Computed values

Task: estimate the TASK result for interstitial N near the interface of SiO2 on Si3N4 (1.2 Å into the amorphous SiO2 from interface 1, bonded to 1 N at charge +3, bonded to 3 Si at charge -3) (remark: one site in one model; the defect moves or rebonds away from this site; its depth differs with its charge; the same calculation in HSE06 missed its lab check).
Answer: defect level (+1/0) above E_V of a-Si₃N₄ 0.15 eV and defect level (0/-1) above E_V of a-Si₃N₄ 0.98 eV